Computed values

* a rearranged form of bare monoclinic ZrO2(001), after adsorbing 5.6 HCl per nm², 1.07 nm² cell: r2SCAN+rVV10 (remark: a rebuilt layer, which a real surface needn't reach) initial-state mean Bader charge of the surface oxygen atoms that go on to bond 1 added H -1.24 e, Q_Bader (mean, after modification) of surface O bonded to 1 added H -1.29 e, average backbond length to Zr before the modification for surface O bound to 1 of the added H (intact backbonds only) 1.968 Å, mean bond distance from surface O carrying 1 added H to its back-bonded Zr neighbours, intact bonds, after modification 2.093 Å